First-principles data

hybrid DFT (HSE06) gives a Sc atom occupying a Hf lattice site complexed with H in an interstitial position in ferroelectric orthorhombic hafnia (charge -1, spin 1/2, about C1 symmetry, nucleus: Hf with 7 O at 2.03 to 2.27 Å, 4.71 Å from the atom with the most spin) (remark: hardly checked against measurements for such a metal; this charge is never the stable one; the electron may be partly the host's own; the orbital term is left out, and may be large; the isotropic part lacks core polarization) a ¹⁷⁷Hf isotropic hyperfine parameter a_iso of 20.7 MHz and an axial part (A∥ − A_iso)/2 of the ¹⁷⁷Hf hyperfine tensor of 0.60 MHz.